Q: What does DFT-HSE06 give for the (110) face of CrTiZrN3 (space group I4mm) (d_slab = 6.5 Å)?
A: The total magnetic moment per atom is 0.51 Bohr magnetons per atom.

Task: estimate the mBJ result for YMoN3 (space group P2_1/m).
Answer: average electron effective mass 0.84 m_0

Q: What does rev-vdW-DF2 give for Y2Au2Bi (space group P4/mbm)?
A: The electronic density of states near the Fermi level (within about 0.2 eV) is 0.583 states/eV per atom.

Q: What does TM give for a neutral hafnium monovacancy in HfZr4Ag (space group P4/mmm) (supercell of 24 atoms)?
A: The electronic density of states near the Fermi level (within about 0.4 eV) is 1.135 states/eV per atom.

Q: What does PBEsol+DMFT give for a neutral vanadium interstitial in TiVSn2S8 (space group C2/m) (supercell of 24 atoms)?
A: The largest persistent d-electron local moment in the paramagnet is 2.857 Bohr magnetons and the largest instantaneous d-shell moment m_inst is 3.015 Bohr magnetons.

Task: estimate the LAK result for a neutral Mo vacancy (site 1 of 2) in a sheet of WMo2Se6 (27-atom cell, from the pure elements) (remark: doubtful: it includes the strain energy of another functional's geometry).
Answer: defect formation energy 6.08 eV

Q: What does TM give for bromine at the selenium position (site 2 of 5) in ordered HfS0.6SeTe0.4 (space group P3m1) (1/15 substitution)?
A: The electronic density of states near the Fermi level (within about 0.4 eV) is 0.239 states/eV per atom.

Task: estimate the SOGGA result for UPtGa (space group P-62m).
Answer: volume 18.4 Å3/atom

Task: estimate the DFT (LDA) result for Cu11Al (space group P-62m) (remark: doubtful).
Answer: electronic density of states near the Fermi level (within about 0.4 eV) 0.271 states/eV per atom

Task: estimate the DFT-PBEsol result for titanium at the indium position in tetragonal silver indium diselenide (1/8 substitution).
Answer: substitution energy E_sub -0.57 eV

Task: estimate the DFT-PBEsol result for the (100) surface of Ba3Pt7Ga2 (space group C2/m) (4.6 Å film).
Answer: E_surf 1.05 J/m2

Q: What does HSEsol give for the (010) surface of CdHg4S5 (space group Cm) (6.2 Å film)?
A: The ionization energy is 6.16 eV.

Q: What does PET-OMAD-S (machine-learned potential) give for RbLiCdSe2 (space group I-4m2)?
A: The volume is 26.1 Å3/atom.

Q: What does HSE06+D3(BJ) give for a 2D sheet of Bi2In2Sb2Te9 (space group Cm) (layer number N = 1) (remark: doubtful)?
A: The electron affinity (EA) is 4.72 eV.

Task: estimate the DFT-PBEsol result for the (11-20) face of ordered Ba0.5Sr0.5Se0.5Te0.5 (space group R3m) (d_slab = 11.6 Å).
Answer: E_surf 0.64 J/m2

Q: What does DFT-r2SCAN give for ordered Sc0.2In0.4Al0.4N (space group Cm)?
A: The calculated maximum bandgap in the neighbourhood of the Fermi energy is 2.459 eV and the calculated HOMO-LUMO energy gap ΔE_HL is 2.459 eV.

Task: estimate the DFT-r2SCAN result for a neutral Ir vacancy in HfZrMoIr (space group F-43m) (32-atom cell).
Answer: average outward movement of the atoms coordinating the defect site -0.011 Å and largest atomic shift in the host crystal 0.043 Å

Q: What does r2SCAN+SOC give for a neutral indium-on-palladium antisite defect in HfPdIn2 (space group P4/mmm) (32-atom supercell, elemental reference states) (remark: doubtful: it includes the strain energy of another functional's geometry)?
A: The defect formation energy is 2.16 eV.

Q: What does DFT-HSE06 give for the (110) face of LuFeNO (space group P4/mmm) (d_slab = 9.2 Å)?
A: The max. atomic spin moment m_s is 3.621 Bohr magnetons.

Q: What does DFT (LDA) give for Sc2HfCu (space group P4/mmm) (remark: doubtful: it includes the strain energy of another functional's geometry)?
A: The heat of formation is -0.06 eV atom⁻¹.

Q: What does BLYP give for the (10-10) face of SrIn5 (space group P6/mmm) (d_slab = 9.0 Å)?
A: The electronic density of states near the Fermi level (within about 0.2 eV) is 0.451 states/eV per atom.

Task: estimate the DFT-r2SCAN result for the (100) surface of Ga3NPAs (space group Imm2) (7.4 Å film).
Answer: ionization energy 4.95 eV

Task: estimate the DFT-PBEsol result for rubidium at the cesium position (8-fold site) in Cs3MnH5 (space group I4/mcm) (1/12 substitution).
Answer: total magnetic moment per cell 20 Bohr magnetons and max. atomic spin moment m_s 3.461 Bohr magnetons

Q: What does DFT-PBEsol give for MnV2WO8 (space group Cmmm)?
A: The electronic density of states near the Fermi level (within about 0.4 eV) is 0.597 states/eV per atom, the spin polarization near E_F is 23.24 % and the max. atomic spin moment m_s is 3.071 Bohr magnetons.

Task: estimate the r2SCAN+rVV10 result for the (100) face of Gd2S3-type scandia (d_slab = 5.6 Å).
Answer: electron affinity (EA) 3.09 eV

Q: What does DFT-r2SCAN give for the (110) face of altaite (lead(II) telluride) (d_slab = 13.7 Å)?
A: The electron affinity (EA) is 3.82 eV.
In the lab, PbTe (Fm-3m) shows an electron affinity of 4.6 eV.

Task: estimate the DFT-PBEsol result for Ba2GeBi2 (space group C2/m).
Answer: volume 36.0 Å3/atom

Q: What does DFT-PBEsol give for the (11-20) face of Mg2Au4AgAl (space group R-3m) (d_slab = 11.4 Å)?
A: The E_surf is 1.00 J/m2.

Task: estimate the DFT-PBEsol result for Pt substituting for Co in Fe7Co (space group Fmmm) (1 in 4) (remark: doubtful).
Answer: substitution energy E_sub 0.02 eV

Task: estimate the HSE03 result for a neutral nickel monovacancy (site 1 of 4) in Fe4PdNi7 (space group P-1) (supercell of 24 atoms).
Answer: electronic density of states near the Fermi level (within about 0.4 eV) 0.397 states/eV per atom, spin polarization near E_F -43.98 %, total magnetic moment per cell 36.37 Bohr magnetons and max. atomic spin moment m_s 3.398 Bohr magnetons

Q: What does TM give for a neutral sulfur monovacancy (next to 3 W) in NbW3S4Se4 (space group P-6m2) (36-atom supercell, elemental reference states) (remark: doubtful: it includes the strain energy of another functional's geometry)?
A: The defect formation energy is 3.80 eV.

Task: estimate the DFT-HSE06 result for the (100) face of Tl2CdGeS4 (space group I-42m) (d_slab = 11.5 Å).
Answer: calculated direct band gap 1.774 eV